Within TASK, Ca2AsI [R-3m] is found to have a theoretical band gap of 2.63 eV.

P1 Te1 U1(100) surface [I4/mmm] (4.0 Å thick) was studied in HSE06, where its theoretical band gap equals 0.00 eV.